Within r²SCAN+U, PuIn2NiO8 [C2/m] is found to have an electron mass (along b) of 0.62 m_e, an electron mass (at 3° from the normal to the ab plane) of 3.7 m_e and an electron mass (at 3° from a) of 9.2 m_e.

Within HSE06, Rb2BiInTe4 [I-42m] is found to have a calculated band gap of 1.05 eV.

Within r2SCAN, Na8HfP4 [Fd-3m] is found to have a bulk over shear modulus of 1.92, a longitudinal sound speed of 4.38 km/s, a transverse sound speed of 2.43 km/s, a mean sound speed of 2.71 km/s, a Debye temperature of 279 K and a minimum lattice thermal conductivity of 0.62 W/(m K).

Within r2SCAN, Ti2Rh9Sn [P4/mmm] is found to have a field gradient Vzz (Ti) of -0.08 ×10²¹ V/m², a field gradient's asymmetry (Ti) of 0.00, a quadrupole coupling size (Ti) of 0.477 MHz, a highest NQR line (Ti) of 0.102 MHz, a field gradient Vzz (Sn) of 2.98 ×10²¹ V/m² and a field gradient's asymmetry (Sn) of 0.00.

Bi5Ca8Te [I-4] was studied in r²SCAN+rVV10, where its elastic constant (C16) equals -2.5 GPa.

TlP3O9 [Cc] was studied in r2SCAN, where its electron density of states mass equals 1.0 m_e, its effective density of conduction states at 300 K equals 2.5e+19 per cm³, its distance to the next conduction band equals 0.53 eV, its hole mass equals 5.5 m_e, its hole density of states mass equals 8.0 m_e and its effective density of valence states at 300 K equals 5.7e+20 per cm³.

Within r2SCAN, Zn6RhNiSr2 [Fm-3m] is found to have a plasma frequency of 3.71 eV, a rms Fermi velocity of 6.13 ×10⁵ m/s and a resistivity times mean free path of 24.5 ×10⁻¹⁶ Ω m².

Within r²SCAN+rVV10, AgCaCl3 [C2/m] is found to have an electron density of states mass of 0.59 m_e, an effective density of conduction states at 300 K of 1.1e+19 per cm³, a distance to the next conduction band of 1.94 eV, a hole mass of 8.9 m_e, a hole density of states mass of 15 m_e and an effective density of valence states at 300 K of 1.5e+21 per cm³.

V2CaB6 [Immm] was studied in r2SCAN, where its quadrupole coupling size (V) equals 2.05 MHz and its highest NQR line (V) equals 0.403 MHz.

Within r²SCAN+rVV10 shifted to the HSE06 gap, YLaTl2Se4 [P2/m] is found to have a refractive index at 589 nm (along b) of 2.92, a refractive index at 589 nm (along a) of 2.93 and a refractive index at 589 nm (perpendicular to the ab plane) of 3.00.

CrV3 [Immm] was studied in r2SCAN, where its formation energy equals 0.02 eV/atom.

AuSbTe [P3m1] was studied in r²SCAN+rVV10, where its reflectance (450 nm) equals 82 %, its reflectance (550 nm) equals 82 %, its reflectance (633 nm) equals 83 % and its reflectance (650 nm) equals 82 %.